Calculated properties

nitrogen [C222_1, no. 20], under an applied pressure of 3 GPa / vdW-DF3-opt1 / volume: 14.6 Å³ per atom
RbGaH4 [F-43m, no. 216], -0.5% (111) biaxial strain / DFT-LDA / volume: 15.4 Å³ per atom
ordered Mg0.5Hg0.5Te [I-42d, no. 122], under an applied pressure of 1 GPa / r2SCAN+SOC / volume: 33.6 Å³ per atom
CdZn3S2Te2 [R3m, no. 160] / rev-vdW-DF2 / volume: 25.5 Å³ per atom